Computed values

formula & space group & method & average volume per atom [A^3/atom] \\
\hline
K2AgInBr6 & Fm-3m & LDA & 31 \\
SrCaCl4 & R-3m & rev-vdW-DF2 & 27 \\
HfTiO4 & I41md & MACE-MPA-0 (machine-learned potential) & 12 \\
SnGe & P63mc & PBEsol & 29 \\